Within r²SCAN+rVV10, a neutral Ni-site vacancy in Y3Ni2AuIn3 [No. 157] (27-atom simulation cell) is found to have a density of states within about 0.4 eV of the Fermi level of 0.570 states/eV per atom.
Within DFT (PBEsol), W substituting for Nb in Nb3Rh [Pm-3n] (4.17% W) is found to have a density of states within about 0.4 eV of the Fermi level of 0.931 states/eV per atom.
SrLu2F8 [C2/m] was studied in DFT-LDA, where its mean electron mass equals 0.53 electron masses.
LaYO3 [No. 187] was studied in r²SCAN+D3(BJ), where its theoretical widest gap near the Fermi level equals 2.240 eV and its theoretical gap between filled and empty levels equals 2.240 eV.
Al3GaSb2As2 [Cmm2] was studied in rSCAN (remark: doubtful: it includes the strain energy of another functional's geometry), where its energy of mixing from Al3GaSb4 and Al3GaAs4 in the P-43m structure equals 36.76 meV/atom.
Within DD-r²SCANH, a neutral O vacancy (site 6 of 6) in RbMnO2 [P-1] (24-atom cell) (remark: not the ground state; doubtful: a missing or small moment may come from starting with too little spin, or none) is found to have a net spin moment of the cell of 24 μB and a largest spin moment on one atom of 4.074 μB.
Ba2SnBi2 [Immm] was studied in r2SCAN meta-GGA, where its lattice constant a equals 4.890 Å, its lattice constant b equals 7.568 Å, its lattice constant c equals 10.39 Å, its density equals 7.007 g/cm³, its mean distance to the nearest neighbour equals 3.390 Å and its shortest distance between two atoms equals 3.172 Å.
A neutral Al vacancy in Ti4AlGeC2 [P-6m2] (32-atom cell) was studied in DFT (PBEsol), where its density of states within about 0.4 eV of the Fermi level equals 0.515 states/eV per atom.
In the lab, Mg2SiO4 (forsterite, Pnma) shows an optical gap of 7.5 eV (single crystal, onset of absorption, possibly excitonic, band gap may be higher, optical transmission). ringwoodite (Mg2SiO4) was studied in DD-r²SCANH, where its theoretical widest gap near the Fermi level equals 9.195 eV and its theoretical gap between filled and empty levels equals 9.195 eV.
Within r2SCAN meta-GGA, a (100) thin film of Ti2Pt2In (about 7 Å thick, orientation given in the ordered crystal's axes, with palladium in place of the outermost platinum) is found to have a work function of 4.01 eV.
Ti5Sb [No. 65] was studied in HSE06 hybrid DFT, where its theoretical band gap equals 0.00 eV.
Within MACE-MPA-0 (machine-learned potential), BaSr2CrF8 [No. 2] is found to have a volume of 17.6 Å³ per atom.
Within DFT (PBEsol), Zn incorporated on the Ga sublattice (next to 4 Cu, 4 Ga and 2 Pd) in Pd2Cu3Ga8 [No. 65] (1 of 16 replaced) is found to have a density of states within about 0.4 eV of the Fermi level of 0.314 states/eV per atom.
Experiment gives undoped Cu2O (Pn-3m) a band gap of 2.1 eV (298 K). Within r²SCANh, Mo substituting for Cu in Cu2O [Pn-3m] (1 in 32) (remark: doubtful: the run may have ended in a false, metastable or unconverged electronic or spin state) is found to have a theoretical widest gap near the Fermi level of 0.722 eV, a theoretical gap between filled and empty levels of 0.722 eV, a net spin moment of the cell of 1 μB and a largest spin moment on one atom of 0.215 μB.
Within HSEsol, a sheet of HfTaS3Se [Pm] (3 layers) (remark: doubtful) is found to have a work function of 5.24 eV.
Within HSE06 hybrid DFT, a LaPtGe3(100) slab [No. 10] (4.2-Å-thick slab) (remark: doubtful: it includes the strain energy of another functional's geometry) is found to have a surface energy of 1.03 J/m².
A neutral B-on-Se antisite in a sheet of BSe (36-atom cell) was studied in DFT (PBEsol) (remark: doubtful), where its work function equals 5.55 eV.
The (100) surface of Ba2SrGe6 [Immm] (7.0 Å film) was studied in r2SCAN meta-GGA, where its density of states within about 0.2 eV of the Fermi level equals 0.279 states/eV per atom.
Within r2SCAN meta-GGA, Co4NiIn5 [No. 123] (remark: doubtful) is found to have a bulk modulus of 129 GPa.
Within r²SCAN+rVV10, Ru3Rh [No. 187] is found to have a density of states within about 0.4 eV of the Fermi level of 0.897 states/eV per atom.
InGa3Al4SbAs7 [P1] was studied in r2SCAN meta-GGA, where its hole mass (harmonic mean over directions) equals 0.182 m_e and its energy of mixing from InGa3Al4As8 and InGa3Al4Sb8 in the C2 structure equals 17.33 meV/atom.
Zn incorporated on the Bi sublattice in tetragonal scheelite BiVO4 (1 of 4 replaced) was studied in HSE06 hybrid DFT, where its theoretical widest gap near the Fermi level equals 2.934 eV and its theoretical gap between filled and empty levels equals 0.000 eV.
a Ni3Cu2Ga(10-10) slab [No. 164] (10.3-Å-thick slab) was studied in r2SCAN meta-GGA, where its surface energy equals 2.11 J/m².
a CaHgBr2(11-20) slab [No. 166] (6.2-Å-thick slab) was studied in HISS, where its theoretical smallest direct gap equals 4.250 eV.
Pb7S2Se2Te3 [P-1] was studied in GW (G0W0@PBEsol), where its theoretical widest gap near the Fermi level equals 0.669 eV and its theoretical gap between filled and empty levels equals 0.669 eV.
Within PET-OMat-S (machine-learned potential), V3W [No. 225] is found to have a volume of 14.1 Å³ per atom.
Within HSE06 hybrid DFT, Zn substituting for Ti in Ti3AlC [Pm-3m] (1 in 24) is found to have a substitution energy of 1.75 eV.
Within DFT (PBEsol), InAlPAs [No. 8] is found to have an energy of formation of -0.34 eV per atom.
A neutral W vacancy in W3Mo3Al2 [R32] (32-atom cell, from the pure elements) was studied in HSE06 hybrid DFT (remark: doubtful: it includes the strain energy of another functional's geometry), where its defect formation energy equals 3.88 eV.
The (100) surface of CuZn2Al [I4/mmm] (5.6 Å film) was studied in r2SCAN meta-GGA, where its surface energy equals 1.19 J/m².
Within rMS-RPBEl, a ZrTiN(010) slab [No. 12] (9.5-Å-thick slab) is found to have a density of states within about 0.2 eV of the Fermi level of 0.837 states/eV per atom.
BaInP [No. 62] was studied in optB88-vdW, where its density of states within about 0.4 eV of the Fermi level equals 0.198 states/eV per atom.